DFT results

* Cs4B6Bi5Sb6 (F23): r²SCAN electronic permittivity behind the polarons 6.86
* Li2Ge2S5 (Imm2): perturbation theory for the dielectric response (r2SCAN) electronic permittivity behind the polarons 4.73
* AuHg2PO4 (Pbam): r²SCAN electronic permittivity behind the polarons 5.24